Compound	Space group	Case	Method	Remark	Surface energy γ [J/m^2]
cesium manganese tribromide(10$\bar{1}$0) surface	No. 194	13.1 Å film	SevenNet-l3i5 (machine-learned potential)	not the ground state	0.04
Zr-Ru-Fe compound Zr$_3$RuFe$_2$	No. 123	(101) slab, 12.0 Å film	r²SCAN	doubtful	2.23
Sr-Au-Zn-Sn compound SrAuZn$_2$Sn	No. 107	(100) slab, 6.7 Å film	PBEsol	-	0.89
Sc-Au compound ScAu$_3$	No. 59	(001) slab, 10.0 Å film	HSE06	doubtful: it includes the strain energy of another functional's geometry	1.06
ytterbium platinum germanide YbPtGe	No. 62	(010) slab, 6.5 Å film	r²SCAN	-	1.38
Hf-Ti-Mo-Ni compound HfTiMoNi	No. 99	(110) slab, 9.0 Å film	PBEsol	-	2.28
SrIn5	P6/mmm	(10-10) surface, 13.4 Å film	LDA	doubtful: it includes the strain energy of another functional's geometry	0.86
barium strontium tungsten oxide BaSrW$_2$O$_8$	No. 119	(100) slab, 3.9 Å film	vdW-DF3-opt1	doubtful: it includes the strain energy of another functional's geometry	0.42
Mn-Fe-Pt-Ni compound MnFe$_2$Pt$_2$Ni	No. 123	(110) slab, 3.8 Å film	r²SCAN	not the ground state; doubtful: it includes the strain energy of another functional's geometry	2.01
Ag$_2$ClF$_2$(001) surface	No. 70	7.1 Å film	HSE06	doubtful: it includes the strain energy of another functional's geometry	0.04
Ag$_2$SbTe$_2$Se(110) surface	No. 36	12.4 Å film	PBEsol	-	0.21
calcium aluminum telluride CaAl$_2$Te$_4$	No. 97	(100) slab, 8.0 Å film	r²SCAN	-	0.13